First-principles data

Formula & Space group & Case & Functional & Result \\
\hline
C15 HfZn2 & Fd-3m & +1.6% biaxial strain in the (001) plane & PBEsol & N(E) within ~0.2 eV of E_F 1.126 states/eV per atom; direction-averaged ω_p 3.920 eV; bare in-plane plasma frequency ω_p,ab 4.080 eV; Drude ħω_p (c-axis component) 3.579 eV; direction-averaged ρλ 9.478 10⁻¹⁶ Ω m²; basal-plane ρλ 8.600 10⁻¹⁶ Ω m² \\
CaF2-type AuGa2 & - & on the lattice of PtGa2 & PBEsol & N(E) within ~0.2 eV of E_F 0.269 states/eV per atom; mean magnitude of the group velocity on the Fermi surface 11.71 10⁵ m/s; VRH shear modulus G 17.76 GPa; Young's modulus E in the Hill approximation 51.01 GPa; elastic stiffness coefficient c11 147.6 GPa; elastic stiffness coefficient c12 126.5 GPa \\